Computed values

- B8 aluminum arsenide, Co-for-Al substitution, 1 in 18: r2SCAN density of electronic states g(E) within roughly 0.4 eV on either side of the Fermi level 0.194 states/eV per atom
- Ti2WCu4Al (P21/m): HSE06 theoretical band gap 0.00 eV
- MnRhP (P-62m): PBEsol density of electronic states g(E) within roughly 0.4 eV on either side of the Fermi level 0.535 states/eV per atom, spin polarization near the Fermi level -45.17 %, largest single-site spin moment (m_max) 3.085 μB
- Ba2CaReO6 (I4/m), Ta-for-Re substitution, 1 in 4: HSE06 density of electronic states g(E) within roughly 0.4 eV on either side of the Fermi level 0.285 states/eV per atom
- Y4Rh3Au (P4/mmm): BEEF-vdW density of electronic states g(E) within roughly 0.4 eV on either side of the Fermi level 0.573 states/eV per atom
- HgZnS2 (P-4m2), Ga substituting for Hg, 1 in 8: r²SCAN+rVV10 theoretical maximum gap around the Fermi energy 0.952 eV, theoretical gap between the highest occupied and lowest unoccupied levels 0.000 eV
- TaMo10 (C2/m), neutral Ta-on-Mo antisite (site 3 of 5), 33-atom cell: LDA (VWN) density of electronic states g(E) within roughly 0.4 eV on either side of the Fermi level 0.580 states/eV per atom
- TaNb2Al9(1 0 0) surface (C2/m), 12.8 Å film: PBEsol specific surface energy 2.43 J/m²
- CaMnCl4 (P2/m): LDA (remark: doubtful) hole effective mass (harmonic mean over directions) 1.892 mₑ
- CsAuTe(0 0 1) surface (Pmma), 7.3 Å film: HSE06 E_vac − E_CBM 1.82 eV
- In4Ga2AlP7 (R3m), Cd substituting for In (site 3 of 4), 1 in 12: r2SCAN a 4.031 angstrom, c 69.69 angstrom, average distance from the impurity site to the 4 nearest atoms 2.519 angstrom, ΔV_atom/V_atom -0.173 %
- Ba6SSe5 (C2/m), Cl-for-Se substitution (site 2 of 3), 1 in 20: HSE06 theoretical maximum gap around the Fermi energy 2.836 eV, theoretical gap between the highest occupied and lowest unoccupied levels 0.000 eV
- MoSn2 (I4/mcm): HSE06 density of electronic states g(E) within roughly 0.4 eV on either side of the Fermi level 0.284 states/eV per atom
- GaAlO3 (Cm), Hg-for-Ga substitution (site 2 of 3), 1 in 9: rev-vdW-DF2 (remark: doubtful: it includes the strain energy of another functional's geometry) substitution energy E_sub 5.25 eV
- Sc5Ge3 (P63/mcm), Al-for-Ge substitution, 1 in 12: BEEF-vdW density of electronic states g(E) within roughly 0.4 eV on either side of the Fermi level 0.698 states/eV per atom
- Ta3W2Mo (Pm), neutral Ta-site vacancy (next to 5 Ta and 3 W), 36-atom cell: HSE06 density of electronic states g(E) within roughly 0.4 eV on either side of the Fermi level 0.634 states/eV per atom
- La4PoTe3 (Pm-3m): LDA density of electronic states g(E) within roughly 0.4 eV on either side of the Fermi level 0.574 states/eV per atom
- BeCdSn2As4 (I-4), Si-for-Sn substitution (site 2 of 2), 1 in 8: DD-RSH-CAM theoretical maximum gap around the Fermi energy 0.878 eV, theoretical gap between the highest occupied and lowest unoccupied levels 0.878 eV
- PbZnTe2 (R3m), freestanding sheet, 3 layers: HSE06+D3 (remark: doubtful) E_vac − E_CBM 4.17 eV
- Zr3NbC2N2 (P-6m2), Sb-for-Nb substitution, 1 in 4: PBEsol substitution energy E_sub 6.63 eV
- Co3Cu5 (R-3m): r2SCAN net spin moment 0.68 Bohr magnetons per atom
- Sc5As4Se (I4/m), neutral Sc vacancy (next to 4 As and 2 Se), 30-atom cell: r2SCAN density of electronic states g(E) within roughly 0.4 eV on either side of the Fermi level 0.138 states/eV per atom
- LaHg2Tl (Fm-3m), neutral La-on-Hg antisite, 32-atom cell, from the pure elements: PBEsol defect formation energy 0.92 eV
- W2V2S5Te3 (P3m1), neutral Te vacancy (site 2 of 3), 36-atom cell, from the pure elements: r²SCAN+rVV10 (remark: doubtful: it includes the strain energy of another functional's geometry) defect formation energy 1.81 eV